| compound | theory | remark | ΔE(O*) [eV] |
|---|---|---|---|
| Pt/Ru(0001), 250 °C, 100 Pa | RPBE | counted from water less hydrogen | 2.26 |
| −1% strained Os(0001) at 10 Pa and 25 °C | VASP (RPBE) | counted from water less hydrogen | 0.13 |